- Li2Sc2W3TeO16 in P2: r2SCAN formation energy from the elements -2.50 eV per atom
- InNb8O14 in Pbam: r2SCAN formation energy from the elements -2.54 eV per atom